Calculated properties

Task: estimate the r2SCAN result for an O atom (bonded to 3 In and 1 Zn at 1.97 to 2.37 Å) in amorphous In-Zn-O with In:Zn = 2:1 (melt-quench model no. 7, without defects) (remark: such values missed their lab check; a learned potential made the glass).
Answer: C_Q (e²qQ/h) of ¹⁷O -3.64 MHz and asymmetry parameter of the nuclear quadrupole interaction 0.86

Q: What does r2SCAN give for an O atom (bonded to 2 In and 1 Ga; 3.78 Å from the defect) at an O vacancy (charge +2; the missing O was bonded to 2 In and 1 Ga; nearest metals In at 2.2 Å, In at 2.3 Å, Ga at 2.8 Å, Ga at 3.3 Å and Ga at 3.5 Å) in amorphous In-Ga-O with In:Ga = 1:2 (remark: such values missed their lab check; a learned potential made the glass; includes a lasting rearrangement of the glass)?
A: The C_Q (e²qQ/h) of ¹⁷O is 5.34 MHz and the asymmetry parameter of the nuclear quadrupole interaction is 0.20.